Simulation summary

Task: estimate the HSE result for MgCdZnTe3 (space group R3m, #160).
Answer: E_form -0.74 eV atom⁻¹